First-principles data

Within r2SCAN meta-GGA, Rh at the coincidence interface of Cu(111) with β-Si3N4(0001) (most stable site, one solute atom per 0.50 nm², matched at 9:1 surface cells, rotated by 0°, Si3N4 strained by -0.3% and -0.3%) (remark: an idealized interface, with no sites tried inside the Si3N4) is found to have a d_min(Rh-N) at the Rh solute of 2.10 Å, a d_min(Rh-Si) at the Rh solute of 2.35 Å, a d_min(Rh-Cu) at the Rh solute of 2.49 Å, a Bader charge of the rhodium solute of -0.43 e, a Hirshfeld magnetic moment of the Rh solute of 0.00 μ_B and a Voronoi volume of the Rh solute of 12.6 Å^3.